DFT results

Compound & Space group & Theory & Cell volume per atom [Å³/atom] \\
\hline
half-Heusler LiMgSb & - & r2SCAN+rVV10 & 24.1 \\
C10 O2 Ta2 Zr9 & #164 & r²SCAN & 12.5 \\
Fe1 Pd13 & #12 & r²SCAN & 15.2 \\
ordered HfPtSn0.5Ge0.5 & #31 & r2SCAN+rVV10 & 18.0 \\
BeCdPo2 & I-42d & r2SCAN+rVV10 & 30.6 \\
Fe2 Pd2 Pt1 & #139 & r²SCAN & 14.0 \\
Ag2 Cs2 Si1 Te4 & #72 & r2SCAN+rVV10 & 34.3 \\
ScPb & I41/amd & r²SCAN & 24.2 \\
Cu3 I1 Sn4 & #164 & r2SCAN+rVV10 & 22.9 \\
Ba1 O3 Pt1 & #221 & r²SCAN & 13.5 \\
Au2 Hg2 Pd4 Sb1 & #65 & r²SCAN & 18.3 \\
Y4Zr3N8 & P4132 & r²SCAN & 14.3 \\
Cu1 Ge1 Sr1 & #194 & r²SCAN & 23.4 \\
C3 Mo2 Tc2 & #194 & r²SCAN & 10.8 \\
Ba4 Ru1 Zn1 & #166 & r²SCAN & 39.6 \\
As2 Ba1 Ge1 O6 & #205 & r²SCAN & 14.2 \\